adsorbed Rh cluster of size n = 6 on Ir(111), unreacted with the surface by RPBE (remark: the same calculation in r2SCAN+rVV10 missed its lab check; a larger cell may hold a lower, longer shape) → energy of the heaped or upright form less the flat-lying form 1.11 eV
silicon (001) (clean, 2x1 reconstruction), band of the antisymmetric deformation of CH3 bonded to Si (2 modes per cell) at the reacting site after the step SiH3CH3(g) → SiH2CH3* + H* (at neighbouring atoms of two dimers in one row (bare Si and bare Ge)), 2.4 nm² supercell by DFT (PBEsol) (remark: not checked against measurements; the product may have lower forms) → out-of-plane IR intensity per cell 0.0 km/mol
gaseous MoO⁻, anion of: molybdenum monoxide by ωB97M-V//ωB97X-D3(BJ) (remark: a ground state's spin is unsure) → multiplicity of the electronic ground state 4
reaction MoO(PhMe)* → Mo(PhMe)* + O* on Mo(110) by rev-vdW-DF2 (remark: the saddle has no imaginary mode on a rigid slab) → d$_{TS}$(Mo-O), breaking bond 3.23 Å, net atomic Bader charges summed over the adsorbate in the transition state -1.82 e, ZPVE correction to the forward barrier height -0.01 eV
reaction Cu(iPr-amd)* + H* → Cu* + HiPr-amd* on Al-terminated θ-CuAl2(001), HiPr-amd: N,N'-diisopropylacetamidine, iPr-amd: N,N'-diisopropylacetamidinate by harmonic transition-state theory on rev-vdW-DF2 (remark: this method missed its lab check on barriers; the saddle is only one stage's, and another may be higher; DFT didn't follow the whole path) → base-10 logarithm of the per-site forward rate constant in s⁻¹ at 200 °C and unit coverages -1.6, base-10 logarithm of the per-site forward rate constant in s⁻¹ at 300 °C and unit coverages 1.0, base-10 logarithm of the per-site forward rate constant in s⁻¹ at 400 °C and unit coverages 2.8
RuSi (Pm-3m), Si vacancy by r²SCAN + defect scattering theory (remark: not checked against measurements; may not be converged with the cell's size) → residual resistivity per atomic percent in the dilute limit 9.32 μΩ cm per at.%
aqueous conversion of [Si(C2H3NO2)(OH)3]⁻ (trigonal bipyramidal, singlet, ligand bound by 1 O on N and 1 carbonyl O) to [Si(C2H4NO2)(OH)4]⁻ (trigonal bipyramidal, singlet, ligand bound by 1 O on N, protonated at amide N), balanced by liquid water; ligand, in any protonation state: acetohydroxamate by r²SCAN-D4/SMD//B3LYP-D4 with no outer waters (remark: not checked against measurements) → standard Gibbs energy change at 25 °C 15.2 kJ/mol
θ-CuGa$_2$ (P4/mmm), single-crystalline, (111) top surface, in-plane current with I ⟂ [1-10], specularity parameter p = 0 at all surfaces by r²SCAN + a Boltzmann size-effect model (remark: not checked against measurements; its bulk resistivity comes from a calculation that missed its lab check) → square-wire resistivity at 295 K and 5 nm linewidth 33.8 micro-ohm cm, square-wire resistivity at 295 K and 10 nm linewidth 21.3 micro-ohm cm, square-wire resistivity at 295 K and 20 nm linewidth 15.0 micro-ohm cm
gas-phase dissociative electron attachment e⁻ + MnMe(CO)2 → MnMe(CO)⁻ + CO by CCSD(T)//ωB97X-D3(BJ) (remark: not checked against measurements) → thermochemical threshold E$_{th}$(0 K) -0.17 eV
La,Y-codoped polar orthorhombic (Pca2_1) Hf$_{0.5}$Zr$_{0.5}$O$_2$ with La on 3.12% and Y on 3.12% of the cation sites and compensating vacancies on 1.56% of the O sites, zero stress, one Hf$_{15}$Zr$_{15}$LaYO$_{63}$ SQS supercell, coherent switching, oxygen moving across the cation planes, Pbcm pathway by DFT (PBEsol) (remark: the same calculation in r2SCAN+rVV10 missed its lab check; real films switch at far lower fields) → theoretical intrinsic coercivity from the steepest slope of the polarization-reversal path, forward 16.7 MV/cm, E$_c$ (intrinsic, max. path slope, backward) 17.3 MV/cm
SiICH$_3$(a) → CH$_3$(a) + SiI(a) at the Si-terminated WSi$_2$(112) surface, tetragonal polymorph by r²SCAN+rVV10//rev-vdW-DF2 (remark: not checked against measurements) → reaction energy for separately adsorbed reactants and products -0.22 eV
CH$_3$NH(ads) → CH$_3$N(ads) + H(ads) on Si-terminated IrSi(011) (axes b < a < c) by r²SCAN+rVV10//rev-vdW-DF2 (remark: the same calculation in rev-vdW-DF2 missed its lab check) → energy barrier for the surface reaction from the adsorbed initial state 1.48 eV
an isolated pair of neutral He and Zr atoms, lowest electronic state found, relative to the separate atoms by scalar-relativistic r²SCAN (remark: not checked against measurements) → E$_{int}$ at R = 0.07 Å 9537.2 eV, E$_{int}$ at R = 0.1 Å 5579.9 eV, E$_{int}$ at R = 0.125 Å 3870.4 eV, E$_{int}$ at R = 0.15 Å 2805.6 eV, E$_{int}$ at R = 0.2 Å 1626.7 eV, E$_{int}$ at R = 0.25 Å 1047.3 eV
fluorite CaF$_2$, S at the F position by DFT (r2SCAN) → nearest-neighbor S-F distance (charge state +1) 1.93 Å, displacement of S from the lattice site in charge state +1 0.06 Å, nearest-neighbor S-Ca distance (charge state 0) 2.58 Å, displacement of S from the lattice site in charge state 0 0.02 Å, nearest-neighbor S-Ca distance (charge state -1) 2.49 Å, displacement of S from the lattice site in charge state -1 0.00 Å
amorphous In$_2$O$_3$, In atom (bonded to 5 O; 3.20 Å from the defect) at an O vacancy holding one H (charge -1; as H on metal; the missing O was bonded to 3 In; nearest metals In at 2.1 Å, In at 2.4 Å, In at 2.5 Å, In at 3.2 Å and In at 3.6 Å) by DFT (r2SCAN) (remark: not checked against measurements; a learned potential made the glass; it may ionize in a larger cell; metals trap two of the electrons, and in HSE06 such forms are almost never as stable as charge +1; includes a lasting rearrangement of the glass; without the cell's charged background, about 0.2 eV higher per unit of positive charge; with the core hole its sign may differ) → In 1s BE shift (initial state only) vs. mean In BE of the defect-free film 0.06 eV, initial-state indium 1s core-electron binding energy minus that of the same atom without the defect 0.03 eV
α-quartz SiO$_2$, Ag interstitial defect, spin-polarized, total moment 0 μB at charge state +1 and 1 μB at charge state 0 by HISS (remark: one charge is never the lowest (negative U); such values missed their lab check) → Franck–Condon energy E$_{FC}$ in final charge state +1, from the ground-state geometry of initial charge state 0 2.59 eV, Franck–Condon energy E$_{FC}$ in final charge state 0, from the ground-state geometry of initial charge state +1 1.32 eV
the gas-phase ion-pair formation e⁻ + MoO2(NH2) → MoO2⁺ + NH2⁻ + e⁻ by B2GP-PLYP-D3(BJ)//ωB97X-D3(BJ) (remark: not checked against measurements; spin-contaminated) → thermochemical threshold E$_{th}$(0 K) 12.19 eV
the gas-phase reaction Al(N(CH3)2)I2 → AlHI2 + CH3NCH2 by r²SCAN-D4//PBE0-D3(BJ) (remark: the same calculation in ωB97M-V missed its lab check on main-group barriers; the saddle lies below the separated products) → enthalpy barrier at 298 K for one step 149.2 kJ/mol
amorphous In-Ga oxide (In:Ga = 1:1), O atom (neighbours Ga at 1.91 Å (which has 5 O), In at 2.09 Å (4 O), In at 2.13 Å (5 O); 3.06 Å from the defect) at an O vacancy (charge 0; the missing O was bonded to 2 In and 1 Ga; nearest metals In at 1.8 Å, In at 2.3 Å, Ga at 3.0 Å, Ga at 3.1 Å and Ga at 3.3 Å) by LAK on r²SCAN geometries (remark: such values missed their lab check; a learned potential made the glass; the sign means little, as η is near 1) → C_Q (e²qQ/h) of ¹⁷O 3.56 MHz, electric field gradient asymmetry parameter 0.97
H$_2$O/W(110), clean surface, molecularly adsorbed at 0.88 per nm² by vdW-DF2 → minimum O-W distance between adsorbate O and surface W 2.39 Å
BN (F-43m), F at the N position, with 1 × 10²⁰ cm⁻³ of charge-neutral defects by r²SCAN + T-matrix and Boltzmann transport (remark: this method missed its lab check; rough, as a distortion around the defect is nearly unstable) → reduction in lattice thermal conductivity at 300 K 60 %, defect contribution to the thermal resistivity at 300 K 1.8 m K/kW
amorphous Al2O3 with 7.2 OH per nm², reaction [C4H12NSi]* + Mo(CO)6 → [C4H12NSi]Mo(CO)5* + CO at a full inhibitor layer of bis(dimethylamino)dimethylsilane (bound by SiMe2(NMe2)2 + H* → SiC4H12N* + C2H7N; 1.8 per nm²), less one molecule per cell,, 1.11 nm² cell, gas at 10 Pa by transition-state theory on optB88-vdW//r²SCAN+rVV10 (remark: not checked against measurements; one patch of a glass that a learned potential made; the slab has a lower form; with estimated vibrations) → common logarithm of the net per-site reaction rate in s⁻¹ at 150 °C, competition from other reactions ignored -9.2, common logarithm of the net per-site reaction rate in s⁻¹ at 250 °C, competition from other reactions ignored -7.5, common logarithm of the net per-site reaction rate in s⁻¹ at 350 °C, competition from other reactions ignored -6.4
gas-phase reaction Cu(guan) → Cu + guan, guan: N,N'-diisopropyl-2-dimethylamidoguanidinato by PBE0-D3(BJ) (remark: not checked against measurements) → DH_298 (bond dissociation enthalpy) 241.1 kJ/mol, reaction entropy at 298 K and 1 bar 139 J/(mol K)
amorphous TiO$_2$ with 4.1×10¹⁴ OH/cm², reaction O-H* + Ru(EtCp)2 → O-Ru(EtCp)* + EtCpH (Ru(EtCp)2 = bis(ethylcyclopentadienyl)ruthenium) at a full inhibitor layer of (dimethylamino)trimethylsilane (bound by SiMe3(NMe2) + H* → SiC3H9* + C2H7N; 3.4 per nm²), less one molecule per cell,, surface cell area 1.46 nm², p = 10 Pa by transition-state theory on rev-vdW-DF2//r²SCAN+rVV10 (remark: not checked against measurements; one patch of a glass that a learned potential made; with estimated vibrations) → common logarithm of the net per-site reaction rate in s⁻¹ at 150 °C, competition from other reactions ignored -16.4, common logarithm of the net per-site reaction rate in s⁻¹ at 250 °C, competition from other reactions ignored -13.6, common logarithm of the net per-site reaction rate in s⁻¹ at 350 °C, competition from other reactions ignored -11.7